Sr₀.₅Ba₀.₅TiO₃/SrTi₀.₇₅Zr₀.₂₅O₃, (001) orientation, at the in-plane lattice constant of NdGaO₃ | a dielectric-dependent hybrid + spin-orbit coupling | hole barrier from the first layer into the second: 0.428 eV | calculated first layer's gap: 3.30 eV | calculated second layer's gap: 3.82 eV
Ge/GaP₀.₁₂₅As₀.₈₇₅, (110) orientation, at the in-plane lattice constant of AlAs | HSE06 + spin-orbit coupling | hole barrier from the first layer into the second: 0.614 eV | calculated first layer's gap: 0.670 eV | calculated second layer's gap: 1.34 eV